Computed values

## 4H-SiC (P63mc), Ti on Si's site, 4H polytype, charge -1, spin 1/2, on the quasi-cubic site of Si, about C1 symmetry, nucleus: Si with 4 C at 1.83 to 1.90 Å, 3.08 Å from the atom with the most spin, mean of 2 alike
r²SCAN on HSE06 geometries results
remark: not fully relaxed; sensitive to the k-mesh; rough, as it's sensitive to the k-mesh; the isotropic part lacks core polarization
isotropic ²⁹Si hyperfine coupling a: -34.1 MHz
axial ²⁹Si hyperfine coupling b (A∥ = a + 2b): -0.90 MHz

## Si, Be$_{\mathrm{Si}}$, charge -1, spin 1/2, about C3v symmetry, nucleus: Si with 4 Si at 2.36 to 2.38 Å, 5.77 Å from the atom with the most spin, mean of 3 alike
HSE06 results
remark: probably depends on the cell's size; the isotropic part lacks core polarization
isotropic ²⁹Si hyperfine coupling a: -12.2 MHz
axial ²⁹Si hyperfine coupling b (A∥ = a + 2b): -5.03 MHz

## β-Si$_{3}$N$_{4}$, (C$_{\mathrm{Si}}$ + O$_{\mathrm{N}}$) complex, charge 0, spin 1/2, on the N site with 3 Si at a mean 1.73 Å, about Cs symmetry, nucleus: Si with 4 N at 1.72 to 1.76 Å, 2.72 Å from the atom with the most spin, mean of 2 alike
r²SCAN on HSE06 geometries results
remark: the isotropic part lacks core polarization
isotropic ²⁹Si hyperfine coupling a: -34.9 MHz
axial ²⁹Si hyperfine coupling b (A∥ = a + 2b): -2.01 MHz